Computed values

DD-PBE0 on HSE06 geometries gives the (Va<sub>Si</sub> + Ga<sub>Si</sub>) complex in diamond cubic silicon (Fd-3m, no. 227) (charge -1, spin 1, about C3v symmetry, nucleus: Ga with 3 Si at 2.39 Å, part of the defect, 3.73 Å from the atom with the most spin) (remark: the isotropic part lacks core polarization) a ⁶⁹Ga isotropic hyperfine coupling of -11.9 MHz and a b(⁶⁹Ga) (axial hf term, A∥ = a + 2b) of -2.93 MHz.
r²SCAN + T-matrix and Boltzmann transport gives Ge<sub>Al</sub> in corundum (alumina) (BTE-RTA, T = 300 K, off-centre Ge with q = -3, n<sub>def</sub> = 1 × 10^20 cm^-3, phonon–electron scattering omitted) (remark: this method missed its lab check on dopants that give free carriers; the defect's scattering is probably a little low; may not be converged in the phonon mesh) a cut-off frequency below which phonon modes account for 50% of the lattice heat conduction of 3.9 THz and a mean free path below which phonons carry 50% of the heat of 37 nm.
PBEsol predicts that O-deficient antipolar orthorhombic (Pbca) HfO<sub>2</sub> with 1.56% of the O sites vacant, uncompensated (Hf<sub>32</sub>O<sub>63</sub> cell, energetically most favorable orientation of this phase when held to the polar phase's (111) plane at +2% equibiaxial strain) (remark: not checked against measurements) has a minimum pseudocubic lattice parameter of 5.045 Å, an intermediate-length cell edge in the pseudocubic setting of 5.073 Å and a longest cell edge in the pseudocubic setting of 5.262 Å.
ωB97M-V//ωB97X-D3(BJ) predicts that the gas-phase dissociation c-C5HF7⁺ → C5F7 (SMILES FC1=[C]C(F)(F)C(F)(F)C1(F)F) + H⁺ (parent molecule: 1,3,3,4,4,5,5-heptafluorocyclopentene) (remark: not checked against measurements) has a dissociation energy at 0 K of 7.43 eV.
ωB97X-D3(BJ) gives gaseous Al(N(CH3)2)I2 a μ<sub>tot</sub> of 2.12 D.
transition-state theory on HSE06-D3(BJ)//r²SCAN+rVV10 gives the reaction O-H* + HfCp(NMe2)3 → O-Hf(C5H5)(NMe2)2* + HNMe2 (HfCp(NMe2)3 = (cyclopentadienyl)tris(dimethylamido)hafnium) on amorphous TiO<sub>2</sub> surface bearing 4.1 OH groups per nm² (at a gas pressure of 10 Pa, in a 1.46 nm² simulation cell) (remark: r2SCAN+rVV10 missed its lab check on sticking probabilities; an upper limit; no saddle was found; one patch of a glass that a learned potential made) a base-10 logarithm of the reactive sticking coefficient, 250 °C of 0.0.
LAK on r²SCAN geometries predicts that an In atom (neighbours O at 2.06, 2.08, 2.11 and 2.22 Å; H at 2.09 Å; nearest metal Zn at 3.06 Å; 2.09 Å from the defect) at interstitial H (charge 0; as H on metal; nearest metals Zn at 1.8 Å, Zn at 1.8 Å, In at 2.1 Å, Zn at 2.9 Å and In at 3.5 Å) in amorphous In-Ga-Zn oxide (In:Ga:Zn = 5:1:6) (remark: a learned potential made the glass; the structure isn't a minimum in HSE06; the isotropic part lacks core polarization; this form is never the stable one in HSE06) has an isotropic hyperfine parameter a for In-115 of -103 MHz, a principal ¹¹⁵In hyperfine coupling constant of least magnitude of -88.0 MHz, a ¹¹⁵In hyperfine interaction along the principal axis of second-strongest coupling of -109 MHz and an A<sub>max</sub>(¹¹⁵In) (hyperfine principal value of largest magnitude) of -112 MHz.
r²SCAN+rVV10 gives AsH3 adsorbed on Si0.5Ge0.5(100), with OH on each dimer's Si and H on its Ge, on alternate sides of the row (coverage 0.82 per nm², intact) (remark: one random arrangement of the alloy) a deformation energy of the surface of 0.02 eV, an adsorbate distortion energy of 0.00 eV, an adsorbate-slab interaction energy, excluding deformation energies of -0.29 eV, a nonlocal correlation contribution to the adsorption energy (dispersion) of -0.15 eV, a ΔZPE_ads of 0.04 eV and a highest adsorbate harmonic frequency of 2189 cm^-1.
ωB97M-V//PBE0-D3(BJ) gives the gas-phase reaction SiPh(OMe)3 + HF → SiF(OMe)3 + C6H6 (remark: not checked against measurements; the barrier from the reactants' complex may be much higher) a one-step activation enthalpy at 298 K relative to the separated reactants of 115.9 kJ mol⁻¹, a single-step Gibbs energy of the transition state relative to separated reactants at 298 K and 1 bar of 165 kJ mol⁻¹, a single-step Gibbs energy of the transition state relative to separated reactants at 500 K and 1 bar of 198 kJ mol⁻¹ and a single-step Gibbs energy of the transition state relative to separated reactants at 700 K and 1 bar of 229 kJ mol⁻¹.
ωB97M-V//ωB97X-D3(BJ) gives the gas-phase electron-impact dissociative ionization e + Ru(CO)<sub>4</sub> → Ru(CO)<sub>3</sub>⁺ + CO + 2e (remark: not checked against measurements; unsure, as CCSD(T) disagrees) a thermochemical threshold at 0 K of 8.77 eV.
r2SCAN gives O bound to the Ti vacancy in titanium nitride (Fm-3m, no. 225) (O coordinated by 3 Ti and 4 N) (remark: not checked against measurements) a binding energy of interstitial oxygen to the vacancy excluding ZPE (positive for attraction) of 0.79 eV and a vacancy trapping energy of interstitial oxygen with zero-point correction (positive when trapping is favorable) of 0.81 eV.
HSE06 on r²SCAN geometries gives a Ga atom (bonded to 4 O; 3.88 Å from the defect) at an O vacancy holding two H (charge 0; as two H on metals; the missing O was bonded to 3 In and 1 Ga; nearest metals Ga at 1.9 Å, In at 2.3 Å, In at 2.4 Å, In at 2.8 Å and In at 3.6 Å) in reduced-density amorphous InGaZnO<sub>4</sub> (ρ = 5.53 g cm⁻³) (remark: such values missed their lab check; a learned potential made the glass; includes a lasting rearrangement of the glass) a quadrupole interaction constant C_Q of the ⁷¹Ga nucleus of 21.9 MHz.